Simulation summary

Formula & Symmetry & Case & Functional & Result \\
\hline
rhombohedral AlFe2BiO6 & No. 146 & +2.4% shear strain between [1-100] and [0001] & MACE-MPA-0 (machine-learned potential) & E_strain 1.127 meV per atom; shear stress 1.298 GPa \\
cristobalite-type GeO2 & No. 92 & +0.5% uniaxial strain along [110] & DFT (PBEsol) & E_strain -0.018 meV per atom; σ (uniaxial, tension positive) 0.154 GPa \\
tetragonal ThGeSe & No. 139 & +2.4% uniaxial strain along [100] & PET-OMat-S (machine-learned potential) & E_strain 5.770 meV per atom; σ (uniaxial, tension positive) 3.123 GPa \\
tetragonal Sr2NaSiI & No. 99 & +6.75% shear strain between [100] and [001] & DFT (PBEsol) & E_strain 1.118 meV per atom; shear stress 0.123 GPa \\